Simulation summary

With DFT-PBEsol, we obtain for the band of the symmetric Si-H stretch of SiH2 bonded to two Ge (one mode per cell) at the reacting site after the step SiH2(g) → SiH2* (at the two atoms of one dimer (bare Ge and bare Ge)) on clean 2×1-reconstructed Si(001) surface (slab model with a cell area of 2.4 nm²) (remark: not checked against measurements; the product may have lower forms) an infrared intensity I$_⊥$ (per cell, field perpendicular to the surface plane) of 30 km/mol. Calculations on P21/c ZrO$_2$ with 6.25% La on the cation sublattice, 1.56% compensating vacancies on the O sublattice and sequential dopant filling of adjacent (010) cation planes (indexed in the polar cell) (Zr$_{30}$La$_2$O$_{63}$ supercell, zero stress) with DFT (LDA) yield an ε$_r$^S (static, mean) of 20.2, a minimum principal value of the static relative permittivity tensor at fixed strain of 16.9, an intermediate principal value of the clamped static dielectric tensor of 21.2 and a maximum principal static dielectric constant, strain-clamped of 22.7. With DFT-r2SCAN, we obtain for a nitrogen dopant on an oxygen site in beta-gallium oxide (charge +2, at a 3-fold site of O, C1 symmetry, atom: the defect's N, with 1 O and 2 Ga as neighbours) a maximum eigenvalue of the atom's 3×3 on-site Hessian block (all other atoms frozen) of 36.2 eV/Å², an on-site force constant along the intermediate principal axis (all other atoms fixed) of 22.0 eV/Å² and a smallest eigenvalue of the on-site force-constant matrix with all other atoms held fixed of 6.86 eV/Å². Calculations on In-doped wurtzite GaN with In on 8.33% of cation sites ((0001) film, -1% biaxial strain, one Ga$_{44}$In$_4$N$_{48}$ SQS) with DFT-r2SCAN (remark: the same calculation in r2SCAN+rVV10 missed its lab check) yield a high-frequency dielectric constant perpendicular to the c axis of 5.46 and an ε$_∞$ parallel to c of 5.71. With ωB97M-V//r2SCAN+rVV10, we obtain for TiBr$_4$ precursor or reactant on an unpassivated α-Al$_2$O$_3$(0001) surface (molecularly adsorbed at 0.73 per nm²) (remark: not checked against measurements; partly dissociated, with a bond stretched by over 18%) an E$_{ads}$ (negative for stable adsorption) of -3.38 eV. Calculations on the gas-phase dissociative ionization e⁻ + B(OMe)2 → B(OMe)⁺ + OCH3 + 2 e⁻ with ωB97M-V//ωB97X-D3(BJ) (remark: not checked against measurements) yield a thermochemical threshold at 0 K of 12.50 eV. With transition-state theory on rev-vdW-DF2//r2SCAN+rVV10 (no better than guessing on published processes), we obtain for the initial uptake of BCl3 with no inhibitor on Ge(100)-(2×1), with one H on each dimer atom versus amorphous SiO2 with 4.1 OH per nm² (precursor at 10 Pa) (remark: this method missed its lab check on sticking probabilities; first steps on ideal surfaces, not a film's selectivity; one patch of a glass that a learned potential made; the limits are for a further step that takes 1 s or no time; the slab has a lower form; this approach missed its lab check on selectivity) a lower bound on log10 of the uptake rate on hydrogen-terminated germanium relative to SiO$_2$ at 400 °C of -10.4, a lower bound on log10 of the uptake rate on hydrogen-terminated germanium relative to SiO$_2$ at 500 °C of -9.0, a lower bound on log10 of the uptake rate on hydrogen-terminated germanium relative to SiO$_2$ at 600 °C of -7.9, an upper limit of log10 selectivity (ratio of uptake rates) for H-terminated Ge over SiO$_2$ at 400 °C of -3.8, an upper limit of log10 selectivity (ratio of uptake rates) for H-terminated Ge over SiO$_2$ at 500 °C of -3.3 and an upper limit of log10 selectivity (ratio of uptake rates) for H-terminated Ge over SiO$_2$ at 600 °C of -2.8. Calculations on the [01$\bar{1}$] step (for a miscut toward (111)) on the (211) surface of molybdenum (Im$\bar{3}$m) (unreconstructed, monatomic height) with LDA on rescaled PBEsol geometries (remark: not checked against measurements; not converged with the slab's thickness or the k-mesh; not resolved from the numerical error) yield an A in the step energy per length β(w) = β$_0$ + A/w² (w = terrace width) of -353 meV Å. Calculations on an ordered monolayer of the thiol C11H24OS (R-SH → RS* + ½ H2, R = 11-hydroxyundecyl) on clean Co(0001) (grafting density 4.76 molecules/nm², 1 per simulation cell) with rev-vdW-DF2 (remark: this kind of calculation missed its lab check) yield a SAM thickness (uncoated surface's top atom to molecules' top atom, H atoms excluded) of 13.8 angstrom. Calculations on the gas-phase ion-pair formation e⁻ + Si(NH2)(OMe)2 → Si(NH2)(OMe)⁺ + OCH3⁻ + e⁻ with r2SCAN-D4//ωB97X-D3(BJ) (remark: not checked against measurements) yield a thermochemical threshold at 0 K of 9.53 eV. With PBEsol on r2SCAN+rVV10 geometries, we obtain for a tetragonal BaTiO$_3$(001) thin film (space group P4mm) with palladium (001) top and bottom electrodes shorted together (monodomain ferroelectric of 16 cation planes, TiO$_2$ facing the bottom electrode and BaO the top, fcc Pd epitaxially strained to it, atomically sharp interfaces, up-polarized after the down state reversed spontaneously) (remark: not checked against measurements) an internal electric field along the film normal (positive along the polarization) of 0.5 MV/cm. Calculations on the removal of one surface atom as ZrF4(g) on pre-fluorinated monoclinic ZrO$_2$($\bar{1}$11) (rearranged, F-bearing) that has lost 4.5 O/nm² and gained 2 F in place of each lost atom (in-plane supercell area: 1.33 nm2) with rev-vdW-DF2//r2SCAN+rVV10 (remark: not checked against measurements; a rebuilt layer, which a real surface needn't reach; an upper bound) yield a ΔE$_{rem}$ (minimum over sites found, any ligands supplied by the surface) of 1.91 eV.